DFT results

1. NbIr intermetallic (space group P4/mmm): PET-OMat-S (machine-learned potential) Hill shear modulus 94.20 GPa, Hill Young's modulus EH 250.7 GPa, elastic tensor component C11 402.1 GPa, elastic tensor component C12 133.2 GPa, elastic tensor component C13 186.3 GPa, elastic tensor component C33 408.8 GPa [experimental value: Young's modulus 268 GPa (L1_0)]
2. aluminum sulfide (AlS2) (space group P-1), with the lattice vectors of GaS2: BEEF-vdW Hill shear modulus 10.60 GPa, Hill Young's modulus EH 25.82 GPa, Poisson's ratio (Hill) 0.218
3. NbNi3 intermetallic (space group P21/m): MACE-MPA-0 (machine-learned potential) Hill shear modulus 97.20 GPa, Hill Young's modulus EH 254.5 GPa, Poisson's ratio (Hill) 0.309, polycrystalline longitudinal elastic wave velocity vl 6.280 km/s, S-wave velocity of the polycrystalline material 3.300 km/s, elastic-constant Debye temperature TD 473.3 K
4. HfZrVSe6 (space group P3m1): PET-OMat-S (machine-learned potential) Hill shear modulus 4.31 GPa, Hill Young's modulus EH 12.11 GPa, elastic tensor component C11 47.35 GPa, elastic tensor component C12 41.60 GPa, elastic tensor component C13 12.02 GPa, elastic tensor component C33 16.39 GPa
5. Sr4Bi2Se (space group I4/mmm): MACE-MPA-0 (machine-learned potential) Hill shear modulus 8.19 GPa, Hill Young's modulus EH 22.08 GPa, elastic tensor component C11 55.60 GPa, elastic tensor component C12 4.53 GPa, elastic tensor component C13 9.59 GPa, elastic tensor component C33 59.16 GPa
6. Ti5Co4Al intermetallic (space group P4/mmm): PET-OMat-S (machine-learned potential) Hill shear modulus 50.87 GPa, Hill Young's modulus EH 136.3 GPa, elastic tensor component C11 197.3 GPa, elastic tensor component C12 98.11 GPa, elastic tensor component C13 124.5 GPa, elastic tensor component C33 191.2 GPa
7. BaAgSeF (space group P4/nmm): SevenNet-0 (machine-learned potential) Hill shear modulus 16.52 GPa, Hill Young's modulus EH 44.23 GPa, elastic tensor component C11 78.64 GPa, elastic tensor component C12 34.16 GPa, elastic tensor component C13 37.39 GPa, elastic tensor component C33 48.24 GPa
8. RuCu5Pd3 (space group Imm2): SevenNet-0 (machine-learned potential) Hill shear modulus 37.46 GPa, Hill Young's modulus EH 103.9 GPa, Poisson's ratio (Hill) 0.387, polycrystalline longitudinal elastic wave velocity vl 4.473 km/s, S-wave velocity of the polycrystalline material 1.919 km/s, elastic-constant Debye temperature TD 271.9 K
9. CuFeSb (space group P4/nmm): PET-OMat-S (machine-learned potential) Hill shear modulus 43.08 GPa, Hill Young's modulus EH 111.8 GPa, elastic tensor component C11 138.2 GPa, elastic tensor component C12 87.12 GPa, elastic tensor component C13 54.70 GPa, elastic tensor component C33 160.7 GPa
10. Ru2Al3Ga intermetallic (space group C2): PBEsol Hill shear modulus 106.2 GPa, Hill Young's modulus EH 266.4 GPa, Poisson's ratio (Hill) 0.255, polycrystalline longitudinal elastic wave velocity vl 6.752 km/s, S-wave velocity of the polycrystalline material 3.872 km/s, elastic-constant Debye temperature TD 534.0 K
11. Nb3Ni4 intermetallic (space group I4/mmm): MACE-MPA-0 (machine-learned potential) Hill shear modulus 56.82 GPa, Hill Young's modulus EH 152.3 GPa, elastic tensor component C11 182.2 GPa, elastic tensor component C12 151.4 GPa, elastic tensor component C13 124.9 GPa, elastic tensor component C33 279.5 GPa
12. VCu2 (space group Immm): PET-OMat-S (machine-learned potential) Hill shear modulus 55.83 GPa, Hill Young's modulus EH 150.1 GPa, Poisson's ratio (Hill) 0.344, polycrystalline longitudinal elastic wave velocity vl 5.401 km/s, S-wave velocity of the polycrystalline material 2.633 km/s, elastic-constant Debye temperature TD 382.2 K
13. calcium magnesium germanide (CaMgGe) (space group P-62m): LDA Hill shear modulus 46.44 GPa, Hill Young's modulus EH 108.7 GPa, elastic tensor component C11 113.0 GPa, elastic tensor component C12 22.72 GPa, elastic tensor component C13 27.72 GPa, elastic tensor component C33 111.0 GPa
14. CrRu5 intermetallic (space group Cmmm): MACE-MPA-0 (machine-learned potential) Hill shear modulus 177.0 GPa, Hill Young's modulus EH 441.8 GPa, Poisson's ratio (Hill) 0.248, polycrystalline longitudinal elastic wave velocity vl 6.857 km/s, S-wave velocity of the polycrystalline material 3.970 km/s, elastic-constant Debye temperature TD 547.8 K
15. Mo4IrRhCu2 intermetallic (space group P4/mmm): PET-OMat-S (machine-learned potential) Hill shear modulus 85.58 GPa, Hill Young's modulus EH 228.6 GPa, elastic tensor component C11 287.1 GPa, elastic tensor component C12 238.2 GPa, elastic tensor component C13 176.5 GPa, elastic tensor component C33 328.1 GPa
16. potassium ytterbium selenide (KYbSe2) (space group P63/mmc): PBEsol (remark: 4f levels left out) Hill shear modulus 25.93 GPa, Hill Young's modulus EH 64.33 GPa, elastic tensor component C11 80.14 GPa, elastic tensor component C12 25.78 GPa, elastic tensor component C13 22.24 GPa